SrFe₂C₂ in I4/mmm was studied in DFT-r2SCAN (remark: metallic, and in good metals electrons carry most of the heat), where its bulk over shear modulus equals 1.52, its longitudinal sound speed equals 5.84 km/s, its transverse sound speed equals 3.46 km/s, its mean sound speed equals 3.83 km/s, its Debye temperature equals 485 K and its minimum lattice thermal conductivity equals 1.3 W/(m K).
Within r2SCAN+rVV10 shifted to the HSE06 gap, C₁₀H₁₃NO₅ in P1̄ is found to have an onset of direct absorption at 1 per μm of 5.64 eV, a calculated onset above band gap of 0.20 eV, an onset of direct absorption at 10 per μm of 5.74 eV, a direct absorption at 589 nm of 0.00 per μm and an efficiency of an ideal solar cell 0.5 μm thick by direct absorption of 0.0 %.
SrSnCl₄ in I4̄m2 was studied in r2SCAN+rVV10, where its mean Bader charge (Sr) equals 1.63 e, its mean Bader charge (Sn) equals 1.36 e and its mean Bader charge (Cl) equals -0.75 e.
Within DFT-r2SCAN, La5In4Al in P4/mmm is found to have a bulk modulus of 52 GPa.
AgCr₂PaO₈ in I4̄m2 was studied in DFT-r2SCAN, where its energy above hull equals 83 meV/atom, its cohesive energy equals 5.47 eV/atom, its density equals 5.94 g/cm³ and its formation energy with spin-orbit coupling equals -2.231 eV/atom.
Within r2SCAN+rVV10, Rb₂LiCuCl₄ in Fddd is found to have a mean Bader basin volume (Rb) of 28.3 Å³, a mean Bader basin volume (Li) of 3.4 Å³, a mean Bader basin volume (Cu) of 14.7 Å³ and a mean Bader basin volume (Cl) of 33.0 Å³.
Within DFT-r2SCAN, La₂MgCo₅B₂ in P4/mbm is found to have a mean Bader charge (La) of 1.14 e, a mean Bader charge (Mg) of 1.51 e, a mean Bader charge (Co) of -0.52 e and a mean Bader charge (B) of -0.60 e.
Within DFT-r2SCAN, Nb₄GeC₂ in Cmcm is found to have an electrons per atom (filled shells, Nb 4d) of 4.1, a band centre from the Fermi level (filled shells, Nb 4d) of -3.33 eV, an electrons per atom (filled shells, Ge 4s) of 1.2, a band centre from the Fermi level (filled shells, Ge 4s) of -9.96 eV, an electrons per atom (filled shells, Ge 4p) of 2.9 and a band centre from the Fermi level (filled shells, Ge 4p) of -3.88 eV.